Computed values

Formula	Case	Theory	Remark	Result
Sc-substituted m-phase HfO2 (P21/c) with a Sc cation fraction of 6.25% and a compensating O-vacancy fraction of 1.56%	epitaxial constraint: polar phase (001), biaxial strain 0%, orientation of lowest energy for this phase, 1 SQS, Hf30Sc2O63	DFT-LDA	not checked against measurements	mean static k value at fixed strain 17.2; static relative permittivity perpendicular to the film plane, strain held fixed, long axis along the normal and twofold axis lying in the plane 14.6; direction-averaged optical permittivity 4.97; lowest principal static dielectric constant at constant strain 14.3; middle principal static relative permittivity at fixed strain 18.3; largest eigenvalue of the static dielectric tensor at fixed strain 19.0
8-formula-unit anatase TiO2 supercell with 3 Zr substituted for Ti	one quasirandom arrangement, sp. gr. P2, ideal anatase axes labeled so that a ≤ b, monodomain at T = 0 K, cell parameters fixed at zero-stress values	r²SCAN+rVV10 with PBEsol's Born charges and ε∞	this method missed its lab check; a very soft mode makes the permittivity uncertain along one axis; the cell is polar, so this may be a frozen ferroelectric's response	average static dielectric constant 88.0; ε_s along a 117; static ε_r along b 117; static ε_r along c 29.6
tetragonal (P42/nmc) HfO2 with Al on 12.5% of the cation sites and compensating vacancies on 3.12% of the O sites, with the dopants filling adjacent cation planes in turn, normal to the polar phase's c axis	stress-free, Hf28Al4O62 cell	DFT-LDA	the same calculation in r2SCAN+rVV10 missed its lab check; the tetragonal cell is distorted, and is tetragonal only on average	mean static k value at fixed strain 27.5; lowest principal static dielectric constant at constant strain 17.3; middle principal static relative permittivity at fixed strain 29.5; largest eigenvalue of the static dielectric tensor at fixed strain 35.6
perovskite-type BaTiO3 in which zirconium replaces 2 of the titanium atoms in 8 formula units	one quasi-random cell, stress-free, space group Cm, pseudocubic axes a ≤ b ≤ c, single domain at 0 K and fixed strain	DFT-LDA	the same calculation in r2SCAN+rVV10 missed its lab check; the cell is polar, so this may be a frozen ferroelectric's response	average static dielectric constant 50.4; ε_s along a 60.4; static ε_r along b 60.4; static ε_r along c 30.5
Ruddlesden-Popper Sr4Ti3O10	(001) film at +3% biaxial strain, space group Aea2, the ideal Ruddlesden-Popper cell's axes a ≤ b, single domain at 0 K and fixed strain	r²SCAN+rVV10 with PBEsol's Born charges and ε∞	this method missed its lab check; the Ruddlesden-Popper cell can't hold tilts that may lower it; the cell is polar, so this may be a frozen ferroelectric's response	average static dielectric constant 44.1; static out-of-plane permittivity 26.0; ε_s along a 53.2; static ε_r along b 53.2; static ε_r along c 26.0
Be-alloyed rock-salt MgO containing 1 Be in place of Mg per 16 formula units	(111) film at +2% biaxial strain, space group Cm, pseudocubic axes a ≤ b ≤ c, single domain at 0 K and fixed strain	DFT-LDA	the same calculation in r2SCAN+rVV10 missed its lab check; r2SCAN+rVV10 misses the rise in permittivity seen in real (Be,Mg)O films	average static dielectric constant 10.5; static out-of-plane permittivity 10.3; ε_s along a 10.3; static ε_r along b 10.6; static ε_r along c 10.6
perovskite-type SrTiO3 in which zirconium replaces 1 of the titanium atoms in 4 formula units	(001)-oriented film clamped to a LaNiO3 substrate lattice, P4 phase, pseudocubic axes with a ≤ b, monodomain at 0 K and fixed strain	DFT-LDA	the same calculation in r2SCAN+rVV10 missed its lab check; for one orientation of the dopants; the cell is polar, so this may be a frozen ferroelectric's response; omits the quantum motion that keeps real SrTiO3 non-polar	average static dielectric constant 46.4; static out-of-plane permittivity 41.2; ε_s along a 49.0; static ε_r along b 49.0; static ε_r along c 41.2
monoclinic (P21/c) Hf0.5Zr0.5O2 with In on 6.25% of the cation sites and Ta on 6.25% of the cation sites	stress-free, one quasi-random Hf14Zr14In2Ta2O64 cell	DFT (PBEsol)	-	mean static k value at fixed strain 19.9; lowest principal static dielectric constant at constant strain 16.2; middle principal static relative permittivity at fixed strain 20.8; largest eigenvalue of the static dielectric tensor at fixed strain 22.6